Computed values

transition-state theory on r²SCAN+rVV10 gives the reaction O-H* + HfI4 → O-HfI3* + HI at a full inhibitor layer of butylphosphonic acid (bound by BuPO3H2 + OH* → PC4H10O3* + H2O; 3.4 per nm²) on a-SiO2 with an OH site density of 4.1 sites/nm² (A = 1.45 nm², P = 10 Pa) (remark: not checked against measurements; an unconfirmed saddle; one patch of a glass that a learned potential made; the slab has a lower form; with estimated vibrations) a log10 of the attempt frequency for reaction from the adsorbed state in s⁻¹ at 250 °C of 13.1 and a decadic logarithm of the rate coefficient in s⁻¹ for reaction out of the adsorbed state at 250 °C of -13.1.
transition-state theory on r²SCAN+rVV10 predicts that the reaction SnCl4 → SnCl3* + Cl* on a-HfO2 with an OH site density of 6.7 sites/nm² (A = 1.19 nm², P = 10 Pa) (remark: this method missed its lab check on sticking probabilities; one patch of a glass that a learned potential made) has a log10 of the attempt frequency for reaction from the adsorbed state in s⁻¹ at 250 °C of 12.3 and a decadic logarithm of the rate coefficient in s⁻¹ for reaction out of the adsorbed state at 250 °C of 3.9.
transition-state theory on r²SCAN+rVV10 predicts that the reaction HfCp2Me2 → Hf(C5H5)2Me* + Me* (HfCp2Me2 = bis(cyclopentadienyl)dimethylhafnium) at a full inhibitor layer of butylphosphonic acid (bound by BuPO3H2 → PC4H10O3* + ½ H2; 5.4 per nm²) on bare W(110) (1.48 nm² cell, gas at 10 Pa) (remark: not checked against measurements; a surface atom is drawn up, over an unknown barrier; from a constrained structure, not a true saddle; its electronic state is in doubt; the inhibitors move aside, over an unknown barrier; with estimated vibrations) has a log10 of the attempt frequency for reaction from the adsorbed state in s⁻¹ at 250 °C of 10.0 and a decadic logarithm of the rate coefficient in s⁻¹ for reaction out of the adsorbed state at 250 °C of -100.5.
transition-state theory on r²SCAN+rVV10 gives the reaction FC6H4NH2 → C6H5FN* + H* (by C-H scission) on bare Mo(110) (1.12 nm² cell, gas at 10 Pa) (remark: this method missed its lab check on sticking probabilities; with estimated vibrations) a log10 of the attempt frequency for reaction from the adsorbed state in s⁻¹ at 250 °C of 13.4 and a decadic logarithm of the rate coefficient in s⁻¹ for reaction out of the adsorbed state at 250 °C of 5.7.
transition-state theory on r²SCAN+rVV10 gives the reaction [CH3O3S]* + HfCp(NMe2)3 → NMe2* + [CH3O3S]Hf(C5H5)(NMe2)2* (HfCp(NMe2)3 = (cyclopentadienyl)tris(dimethylamido)hafnium) at a full inhibitor layer of methanesulfonic acid (bound by MeSO3H → CH3SO3* + ½ H2; 5.7 per nm²), less one molecule per cell, on bare Ru(0001) slab (A = 1.57 nm², P = 10 Pa) (remark: not checked against measurements; from a constrained structure, not a true saddle; with estimated vibrations) a log10 of the attempt frequency for reaction from the adsorbed state in s⁻¹ at 250 °C of 8.4 and a decadic logarithm of the rate coefficient in s⁻¹ for reaction out of the adsorbed state at 250 °C of -19.5.
transition-state theory on r²SCAN+rVV10 predicts that the reaction Mo(CO)5* + H2 → Mo(CO)4(H2)* + CO on TiN(111), with a full layer of O in the places of the next N, and H on one O in three, carrying the product of Mo(CO)6 → Mo(CO)5* + CO (A = 0.93 nm², P = 10 Pa) (remark: not checked against measurements; the ligand could probably leave far faster unaided; the precursor's own reaction is doubtful; the saddle may be that of another motion) has a log10 of the attempt frequency for reaction from the adsorbed state in s⁻¹ at 250 °C of 14.2 and a decadic logarithm of the rate coefficient in s⁻¹ for reaction out of the adsorbed state at 250 °C of 2.8.
transition-state theory on r²SCAN+rVV10 predicts that the reaction Mo(CO)5* + H2 → Mo(CO)4(H2)* + CO on β-Si3N4(0001) with 6.0 OH and 6.0 NH per nm², carrying the product of Mo(CO)6 → Mo(CO)5* + CO (A = 1.50 nm², P = 10 Pa) (remark: not checked against measurements; the ligand could probably leave far faster unaided; the slab has a lower form) has a log10 of the attempt frequency for reaction from the adsorbed state in s⁻¹ at 250 °C of 14.7 and a decadic logarithm of the rate coefficient in s⁻¹ for reaction out of the adsorbed state at 250 °C of 2.7.
transition-state theory on r²SCAN+rVV10 predicts that the reaction MoCl5 → MoCl4* + Cl* at a full inhibitor layer of 1-octanethiol (bound by OctSH + OH* → C8H17S* + H2O; 4.5 per nm²), less one molecule per cell, on amorphous Al2O3 with 7.2 OH per nm² (1.11 nm² cell, gas at 10 Pa) (remark: not checked against measurements; from a constrained structure, not a true saddle; one patch of a glass that a learned potential made; the slab has a lower form; with estimated vibrations) has a log10 of the attempt frequency for reaction from the adsorbed state in s⁻¹ at 400 °C of 13.2 and a decadic logarithm of the rate coefficient in s⁻¹ for reaction out of the adsorbed state at 400 °C of 2.8.